Within DFT-HSE06, an As atom occupying an Al lattice site (As_Al) in AlN (charge -1, spin 1/2, about Cs symmetry, nucleus: N with 3 Al at 1.82 to 1.83 Å, 2.49 Å from the atom with the most spin) (remark: this charge is never the stable one) is found to have an a_iso(¹⁴N) of 56.8 MHz, a ¹⁴N anisotropic hyperfine constant b (A∥ = a + 2b) of 9.96 MHz, a ¹⁴N nuclear quadrupole coupling constant of 0.67 MHz, an EFG asymmetry (Vxx − Vyy)/Vzz of 0.21, a Voronoi atomic spin population ρ of 0.208 electrons and a spin-up minus spin-down s occupation in the atom's PAW sphere of 0.021 electrons.

The vacancy-O pair (V_N–O_N) in sinoite (N2OSi2) (charge +1, spin 1/2, about C1 symmetry, nucleus: N with 3 Si at 1.71 to 1.74 Å, 4.7 Å from the atom with the most spin) was studied in DFT-HSE06 (remark: this charge is never the stable one), where its a_iso(¹⁴N) equals 13.6 MHz, its ¹⁴N anisotropic hyperfine constant b (A∥ = a + 2b) equals 3.12 MHz, its ¹⁴N nuclear quadrupole coupling constant equals -1.94 MHz, its EFG asymmetry (Vxx − Vyy)/Vzz equals 0.18, its Voronoi atomic spin population ρ equals 0.058 electrons and its spin-up minus spin-down s occupation in the atom's PAW sphere equals 0.005 electrons.

A vacancy of N in β-Si3N4 [P63/m] (charge -2, spin 1/2, on the N site with 3 Si at a mean 1.74 Å, about Cs symmetry, nucleus: N with 3 Si at 1.71 to 1.81 Å, 3.79 Å from the atom with the most spin, mean of 2 alike) was studied in DD-PBE0 on HSE06 geometries, where its a_iso(¹⁴N) equals 3.81 MHz, its ¹⁴N anisotropic hyperfine constant b (A∥ = a + 2b) equals 0.45 MHz, its ¹⁴N nuclear quadrupole coupling constant equals -2.38 MHz and its Voronoi atomic spin population ρ equals 0.014 electrons.

Within PBEsol on HSE06 geometries, a vacancy of Ga next to a vacancy of N in wurtzite GaN [P63mc] (charge -1, spin 1/2, about C1 symmetry, nucleus: N with 3 Ga at 1.92 to 1.93 Å, with the most spin) is found to have an a_iso(¹⁴N) of 23.1 MHz, a ¹⁴N anisotropic hyperfine constant b (A∥ = a + 2b) of 27.6 MHz, a ¹⁴N nuclear quadrupole coupling constant of 2.19 MHz and a Voronoi atomic spin population ρ of 0.608 electrons.

Within DFT-HSE06, a vacancy of B in BN [F-43m] (charge -1, spin 1, about Cs symmetry, nucleus: N with 3 B at 1.49 to 1.51 Å, 2.76 Å from the atom with the most spin) is found to have an a_iso(¹⁴N) of 19.9 MHz, a ¹⁴N anisotropic hyperfine constant b (A∥ = a + 2b) of 9.68 MHz, a ¹⁴N nuclear quadrupole coupling constant of -0.55 MHz, an EFG asymmetry (Vxx − Vyy)/Vzz of 0.58, a Voronoi atomic spin population ρ of 0.360 electrons and a spin-up minus spin-down s occupation in the atom's PAW sphere of 0.018 electrons.